Calculated properties

The (100) face of MnKF$_3$ [P2$_1$/m, #11] (8.8 Å thin film) was studied in DFT-PBEsol (remark: not the ground state), where its theoretical band gap equals 1.35 eV. Within DFT-PBEsol, AlCoTi [P6$_3$/mmc, #194] (remark: doubtful: the average over energy may be far from the value at the Fermi level itself, and can even change the other way) is found to have a D(E) averaged from about 0.4 eV below to about 0.4 eV above E$_F$ of 0.369 states/eV per atom.